BH3 on am-HfO2 with a surface OH concentration of 6.7×10¹⁴ cm⁻², non-dissociative adsorption, θ = 0.84 nm⁻² | ωB97M-V//r2SCAN+rVV10 (remark: not checked against measurements; one small patch, and a learned potential made the glass) | binding energy relative to ½ B2H6 (negative = more stable than ½ B2H6): -0.88 eV